- zincblende ZnSe, selenium divacancy, minimum-energy configuration at every charge state: HSE06 (remark: it may have changed its form; not checked against measurements) defect level E(+2/0) − Ev, hydrostatic strain with ΔV/V₀ = -1.5% 1.433 eV
- HfO₂ (Pca2₁), H interstitial paired with a Ta-for-Hf substitution, minimum-energy configuration at every charge state: HSE06 (remark: the pair may not be bound; not checked against measurements) defect level E(+2/0) − Ev, hydrostatic strain with ΔV/V₀ = -1.5% 3.765 eV, defect level E(+2/0) − Ev, hydrostatic strain with ΔV/V₀ = +1.5% 3.769 eV, ε(+2/0) − E_VBM at -2% biaxial (001) strain 3.740 eV, ε(+2/0) − E_VBM at +2% biaxial (001) strain 3.789 eV, ε(+2/0) − E_VBM under [100] uniaxial stress at -1% strain 3.726 eV, ε(+2/0) − E_VBM under [100] uniaxial stress at +1% strain 3.799 eV
- wurtzite AlN, Y-for-Al substitution paired with a B-for-Al substitution, minimum-energy configuration at every charge state: HSE06 (remark: not checked against measurements) defect level E(0/-1) − Ev, hydrostatic strain with ΔV/V₀ = -1.5% 5.546 eV, defect level E(0/-1) − Ev, hydrostatic strain with ΔV/V₀ = +1.5% 5.430 eV, thermodynamic transition level (0/-1) relative to the valence band maximum, uniaxial stress along [100] giving -1% strain, energetically preferred orientation 5.523 eV, thermodynamic transition level (0/-1) relative to the valence band maximum, uniaxial stress along [100] giving +1% strain, energetically preferred orientation 5.418 eV